Compound  Symmetry  Theory  Remark  net magnetization [μ_B/atom]
AlN  Pa-3  DFT-r2SCAN  -  0.0
NbRhGe  Pnma  DFT-r2SCAN  -  0.0
Rb6As2TeSe3S4  Cm  DFT-HSE06  -  0.0
Mg2ZrAu  Pmc21  DFT-r2SCAN  -  0.0
Sc4MgSi2  P31m  DFT-r2SCAN  the magnetic order is undecided  0.2
Al2RuO6  Pnma  DFT-r2SCAN  the magnetic order is undecided  0.2
ZnIrMoS4  Imm2  DFT-r2SCAN  -  0.0
Zn2Nb2Te5  P-3m1  r2SCAN+rVV10  -  0.0
ZnSnO  R3m  r2SCAN+rVV10  -  0.0
BaWS4  I41/a  r2SCAN+rVV10  -  0.0
Mg2Fe2SnRu2O12  C2/m  DFT-r2SCAN  -  0.0
CuAuS2  C2/m  r2SCANh  -  0.0
Cs4AgI3  Im-3m  DFT-r2SCAN  -  0.0
rocksalt PbSe  Fm-3m  r2SCAN+rVV10  -  0.0
PtIn2Se5  I-4m2  DFT-r2SCAN  -  0.0
TiMo4Fe3  R-3m  DFT-PBEsol  -  0.5
Ca3CTe  P4/mbm  DFT-r2SCAN  -  0.0
Mg2FeGaMo2O8  Pmma  r2SCAN+U  -  0.0
Ca4NiIr3O14  R-3m  DFT-r2SCAN  -  0.2
Ti3SiO6  P4/nmm  r2SCAN+U  -  0.0
Na2Mn9SiO12  P3m1  r2SCAN+U  the magnetic order is undecided  0.2
SrYSnSb3  P-3m1  r2SCAN+rVV10  -  0.0
LaFeSiH  P4/nmm  DFT-PBEsol  -  0.0
HfSnF6  R-3  DFT-r2SCAN  -  0.0